At the HSE06 level, ZrVCN (space group P4/mmm, no. 123) (fixed ZrNbCN cell) (remark: doubtful) shows a largest single-site spin moment (m_max) of 1.650 Bohr magnetons. According to GGA-PBE, Ge₂Au₂Te₅ (space group P3̄m1, no. 164) has a calculated E_gap of 0.00 eV. At the PET-OMat-S+D3(BJ) (machine-learned potential) level, InGa3Sb4 (space group P-4m2) shows an E_form of -0.06 eV per atom. According to GGA-PBEsol, Be₂YN₂Cl (space group P6̄m2, no. 187) has a calculated E_gap of 1.00 eV. According to PET-MAD-S 1.6+D3(BJ) (machine-learned potential), Ba2Hf2N3F3 (space group P-4m2) (remark: without LO-TO splitting) has a highest Γ-point phonon frequency of 860 cm-1. According to revTPSS, AlBN2 (space group Pmma) (remark: doubtful: it includes the strain energy of another functional's geometry) has an E_form of -0.75 eV per atom. According to GGA-PBE, In₂AlP₂As (space group P3m1, no. 156) (P = 0.5 GPa) (remark: doubtful) has a static k value of 13.8. According to PET-MAD-S 1.6 (machine-learned potential), the iridium platinum palladium silicide Ir₂PtPdSi₄ (space group Pm, no. 6) (+1.6% (001) biaxial strain) has a strain energy of 7.204 meV atom⁻¹ and a ⟨σ_∥⟩ (tension positive) of 4.812 GPa. At the GGA-PBEsol level, TaSbSe₅ (space group I4mm, no. 107) shows an E_form of 0.13 eV per atom. At the GGA-PBE level, SnSiO4 (space group P21) (-0.5% biaxial strain in the (010) plane) (remark: doubtful) shows a hole eff. mass (directional harmonic avg.) of 4.380 m0. According to GGA-PBE, intermetallic Fe₂PtNi₉ (space group P4/mmm, no. 123) ([100] axis strained uniaxially by +2%) has a V/N of 11.5 Å³ per atom. At the GGA-PBE level, a 2D sheet of ScTaSe₂Te₂ shows a density of states N(E) averaged over approximately E_F ± 0.2 eV of 0.272 states/eV per atom. According to PET-OMat-S (machine-learned potential), the lithium chromium cobalt phosphide Li₂CrCoP₂ (space group P4̄m2, no. 115) has a Voigt–Reuss–Hill shear modulus of 38.73 GPa, an aggregate Young's modulus Y (VRH) of 95.86 GPa, an elastic constant C11 of 116.9 GPa, an elastic constant C12 of 25.05 GPa, an elastic constant C13 of 40.50 GPa and an elastic constant C33 of 101.7 GPa. According to r²SCAN, marcasite FeS₂ (space group Pnnm, no. 58) (-2% (001) biaxial strain) has a hole eff. mass (directional harmonic avg.) of 0.778 m0, a strain energy of 13.57 meV atom⁻¹ and a ⟨σ_∥⟩ (tension positive) of -8.164 GPa. At the HSEsol level, TaNbO5 (space group Pm) (-2% uniaxial strain along [001]) shows a calculated E_gap of 3.49 eV. At the PET-OMAD-S (machine-learned potential) level, ordered In₀.₅Ga₀.₅Sb (space group P3m1, no. 156) (ε = -3% along [112̄0], all other strain components zero) shows a softest optical mode frequency at q = 0 (negative if unstable) of 30.03 cm-1. At the PBE+D3(BJ) level, the zinc sulfide ZnS (space group P6₃/mmc, no. 194) (starting from the NiAs-type structure) shows an E − E(P63/mmc) of 11.28 meV atom⁻¹. At the GGA-PBE level, HfTi3Si4 (space group Pmmm) (+1% biaxial strain in the (010) plane) shows a density of states N(E) averaged over approximately E_F ± 0.2 eV of 0.531 states/eV per atom. According to GGA-PBE, Al₈P₂As₃Sb₃ (space group P3m1, no. 156) has a V/N of 25.2 Å³ per atom. According to SevenNet-l3i5 (machine-learned potential), the zirconium tantalum niobium nitride ZrTaNb₂N₄ (space group P3m1, no. 156) (-2.4% (0001) biaxial strain) has a strain energy of 25.65 meV atom⁻¹ and a ⟨σ_∥⟩ (tension positive) of -16.61 GPa. According to HSE06, ordered Hf₀.₂₅Ti₀.₇₅O₂ (space group Cmmm, no. 65) has a calculated E_gap of 3.52 eV. At the GGA-PBE level, cuprite (Cu₂O) ([001] axis strained uniaxially by +0.75%) shows a mass density of 5.885 g/cc, an average distance from each atom to its closest neighbor of 1.872 Å, a min. O–1NN distance of 1.872 Å, a maximum distance from O to its first-shell neighbors of 1.872 Å and an average transverse strain of -0.347 %. In experiments on unstrained Cu2O (Pn-3m), the density is 6 g/cm³ (293 to 298 K). At the GGA-PBEsol level, intermetallic NbFeCo₃Cu₃ (space group P4̄m2, no. 115) ([001] axis strained uniaxially by -2.4%) shows a lattice parameter along the a axis of 3.611 Å, a c-axis lattice parameter of 7.031 Å, a mass density of 9.347 g/cc, an average distance from each atom to its closest neighbor of 2.488 Å, a min. Nb–1NN distance of 2.554 Å and a maximum distance from Nb to its first-shell neighbors of 2.581 Å. According to GGA-PBE, ordered In₀.₅Al₁.₅O₃ (space group R3, no. 146) (+2.4% (0001) biaxial strain) has a calculated lowest direct bandgap of 3.409 eV.